Simulation summary

cubic yttrium oxide (space group Ia-3), Mn_i center by r2SCAN meta-GGA (remark: may be far off, from a poor partition) -> QTAIM charge of the Mn atom with the defect in the +4 charge state 1.85 e, QTAIM charge of the Mn atom with the defect in the +3 charge state 1.62 e, QTAIM charge of the Mn atom with the defect in the +2 charge state 1.30 e, QTAIM charge of the Mn atom with the defect in the +1 charge state 0.74 e, QTAIM charge of the Mn atom with the defect in the 0 charge state 0.29 e, QTAIM charge of the Mn atom with the defect in the -1 charge state -0.12 e
interstitial Mn inside the layer in free-standing monolayer 2H-MoSe2 by HSE06 hybrid DFT (remark: the same atoms are lower as another defect; such sites, shapes and spins missed their lab check) -> Bader charge on Mn (q = -1) 0.69 e